When CrPt5 (space group Pm) (+1.2% axial strain in the [010] direction) is calculated with PET-OMat-S (machine-learned potential), the energy relative to the unstrained cell is 1.426 meV/atom and the uniaxial stress, positive in tension is 2.509 GPa.
We ran PET-MAD-S 1.6 (machine-learned potential) on Bi3SbS3 (space group P21/m) (+2% biaxial strain parallel to (100)) and found that its energy relative to the unstrained cell is 2.911 meV/atom and its mean in-plane stress, positive in tension is 0.730 GPa.
When Hg3Zn5S5Se3 (space group P3m1) (+1% biaxial strain in the (0001) plane) is calculated with PBEsol, the energy relative to the unstrained cell is 1.304 meV/atom and the mean in-plane stress, positive in tension is 1.033 GPa.
When In5CN4 (space group I4/m) (biaxially strained by +2.25% in the (110) plane, cell otherwise fixed) is calculated with GFN1-xTB (tight binding), the energy relative to the unstrained cell is 12.87 meV/atom and the mean in-plane stress, positive in tension is 5.936 GPa.
We ran EAM (force field) on CoPt2Ni9 (space group P4/mmm) (uniaxially strained by +1.6% along [100], zero transverse strain) and found that its energy relative to the unstrained cell is 2.249 meV/atom and its uniaxial stress, positive in tension is 3.936 GPa.
We ran PET-OMat-S (machine-learned potential) on Zr3Pd5 (space group P4/mmm) (+2.25% axial strain in the [110] direction) and found that its energy relative to the unstrained cell is 5.329 meV/atom and its uniaxial stress, positive in tension is 4.239 GPa.
When AuRhSe2 (space group P63/mmc) (+2.25% shear strain between [0001] and [11-20]) is calculated with mBEEF, the energy relative to the unstrained cell is 0.587 meV/atom and the shear stress is 0.384 GPa.
We ran r²SCAN on Mo4Cu3 (space group Fmmm) (uniaxially strained by +3.6% along [001], zero transverse strain) (remark: doubtful) and found that its energy relative to the unstrained cell is 15.29 meV/atom.